thermal ALD of Ru on Ru(0001) from RuOF4, then AlH3(N(CH3)3) (doses: 10 Pa for 2 s then 100 Pa for 10 s, with 5 s purges) was studied in a mean-field microkinetic model on optB88-vdW//rev-vdW-DF2 (worse than guessing on published processes) (remark: this model missed its lab check; the cycles deposit an excess of the co-reactant's metal, off the film's composition; the co-reactant alone keeps depositing its own metal), where its net areal density of Ru atoms added per cycle at 400 °C equals 4.0 atoms/nm².